Simulation summary

Within r²SCAN, Hf2RuAu3 (P4mm) is found to have a DOS at E_F with SOC of 0.20 per eV per atom.
SrTe8Zr4 (C2/m) was studied in r2SCAN+rVV10, where its DOS at E_F with SOC equals 0.43 per eV per atom.
Within r²SCAN, CuPt2Y2 (Immm) is found to have a DOS at E_F with SOC of 0.45 per eV per atom and a cohesion energy calculated with SO coupling of 5.48 eV/atom.
Within r²SCAN, AsAuO3 (C2/m) is found to have a DOS at E_F with SOC of 0.03 per eV per atom.